Computed values

Crystal & Space group & System & Method & Share of the mode's kinetic energy (on the defect's H) \\
\hline
ordered Hf$_{0.5}$Zr$_{0.5}$O$_{2}$ & Pc & H at an interstitial site (H$_{\mathrm{i}}$), polar orthorhombic phase, Hf and Zr in alternate (001) planes, charge -1, C1 symmetry, local vibrational mode: the highest of 3 & r²SCAN & 0.98 \\